Simulation summary

formula & case & method & ¹⁷O principal hyperfine coupling constant (smallest in magnitude) [MHz] & oxygen-17 hyperfine interaction tensor eigenvalue with the middle absolute value [MHz] & ¹⁷O A-tensor eigenvalue of largest magnitude [MHz] & core-polarization contribution to the ¹⁷O isotropic hyperfine coupling constant [MHz] \\
\hline
sapphire (aluminum(III) oxide) & silicon-vacancy pair (Si$_{\mathrm{Al}}$–V$_{\mathrm{O}}$), charge -2, spin 1/2, about C1 symmetry, nucleus: O with 4 Al at 1.87 to 1.94 Å, 3.36 Å from the atom with the most spin & HSE & -15.0 & -15.1 & -21.4 & 1.32 \\